Computed values

Ge-Si oxidation in GeH<sub>3</sub>-SiH<sub>3</sub> (cluster model for SiGe) by peroxyethanoic acid with added HF, aqueous, +3 explicit H2O, [preassociated etchant] = 1 M, one-step oxidation by r²SCAN-D4/SMD//B3LYP-D4 (remark: this method missed its lab check; the change with temperature is unreliable; ωB97M-V's barriers for Ge and SiGe are far above those from measured etch rates) => log10 of the Eyring rate per bond in s⁻¹ (80 °C, 1 mol/L of preassociated etchant) 0.4
the aqueous cleavage of the Si-N bond of Si(NH2)2(OH)-N(SiH3)2 (a cluster model of silicon nitride) by HF2⁻ with NH4⁺, 3 further explicit waters, etchant at 1 mol/L, its parts already together, associative path by ωB97M-V/C-PCM//B3LYP-D4 (remark: this method missed its lab check; the change with temperature is unreliable; probably overstates the barrier, as another protonated group would leave first; another path, with a much lower barrier, may be taken instead; ωB97M-V's Si-N barriers are far below those from measured etch rates) => log10 of the Eyring rate per bond in s⁻¹ (80 °C, 1 mol/L of preassociated etchant) 0.3
HCl-mediated Ti–O bond scission in the TiO<sub>2</sub> model cluster Ti(OH)<sub>2</sub>F-OTi(OH)<sub>3</sub> in water, with 3 extra waters treated explicitly, 1 mol L⁻¹ preassembled etchant, metal first coordinates the incoming group by ωB97M-V/C-PCM//B3LYP-D4 (remark: this method missed its lab check; the change with temperature is unreliable; a lower path may exist; the metal has fewer neighbors than in many solids, so may react far more easily than its film; the metal may hold too few waters; ωB97M-V's barriers on metals are below measured ones; forms with a further bridge, which can be much lower, were left out) => log10 of the Eyring rate per bond in s⁻¹ (80 °C, 1 mol/L of preassociated etchant) 4.2
the aqueous cleavage of the Al-O bond of AlCl2(H2O)-OAl(OH)2(H2O) (a cluster model of Al2O3) by acid hydrolysis with H3O⁺, 3 further explicit waters, etchant at 1 mol/L, hydrolysis by PBE0-D3(BJ)/SMD//B3LYP-D4 (remark: this method missed its lab check; the change with temperature is unreliable; the metal has fewer neighbors than in many solids, so may react far more easily than its film; the metal may hold too few waters; ωB97M-V's barriers on metals are below measured ones; forms with a further bridge, which can be much lower, were left out) => log10 of the Eyring rate per bond in s⁻¹ (80 °C, 1 mol/L of etchant) 8.5, log10 of the Eyring rate per bond in s⁻¹ (160 °C, 1 mol/L of etchant) 9.5
aqueous cleavage of the Ge-Si bond of Ge(OH)2-Si on an edge of a ten-atom cage cut from silicon and capped with H, as on a (100) face, with Si elsewhere (a cluster model of SiGe) by HF, associative attack at 1 molar etchant, with 3 more water molecules included explicitly by r²SCAN-D4/SMD//B3LYP-D4 (remark: this method missed its lab check; the change with temperature is unreliable; ωB97M-V's barriers for Ge and SiGe are far above those from measured etch rates) => log10 of the Eyring rate per bond in s⁻¹ (80 °C, 1 mol/L of etchant) -6.6
the aqueous cleavage of the Nb-O bond of NbO(OH)2-ONbO(OH)2 (a cluster model of Nb2O5) by H3PO4, 3 further explicit waters, etchant at 1 mol/L, a path on which the metal first binds the new group by ωB97M-V/SMD//B3LYP-D4 (remark: this method missed its lab check; the metal has fewer neighbors than in many solids, so may react far more easily than its film; the metal may hold too few waters; ωB97M-V's barriers on metals are below measured ones; forms with a further bridge, which can be much lower, were left out) => log10 of the Eyring rate per bond in s⁻¹ (25 °C, 1 mol/L of etchant) 5.9
oxidation of the germanium model compound GeH<sub>2</sub>(GeH<sub>3</sub>)–GeH<sub>3</sub> at its Ge–Ge bond with AcOOH in water, microsolvated by 3 additional waters, 1 mol/L etchant, concerted oxidation by LC-ωPBE-D3(BJ)/SMD//B3LYP-D4 (remark: this method missed its lab check; the change with temperature is unreliable; ωB97M-V's barriers for Ge and SiGe are far above those from measured etch rates) => log10 of the Eyring rate per bond in s⁻¹ (80 °C, 1 mol/L of etchant) -14.0
HF-assisted H<sub>2</sub>O<sub>2</sub> oxidation of the Si–H bond in Si(SiH<sub>3</sub>)<sub>3</sub>-H in water (Si cluster model), +3 explicit H2O, [preassociated etchant] = 1 M, one-step oxidation by ωB97M-V/C-PCM//B3LYP-D4 (remark: this method missed its lab check; the change with temperature is unreliable) => log10 of the Eyring rate per bond in s⁻¹ (80 °C, 1 mol/L of preassociated etchant) -11.1